Calculated properties

- RbLiPbO3 in P21/m: r²SCAN shifted to the HSE06 gap E_onset (direct absorption, α = 1/μm) 2.89 eV, calculated absorption onset relative to the band gap 0.23 eV, E_onset (direct absorption, α = 10/μm) 3.67 eV, coefficient of direct absorption for 589 nm light 0.00 per μm, theoretical maximum power conversion efficiency of a 0.5 μm thick solar cell from direct absorption 5.2 %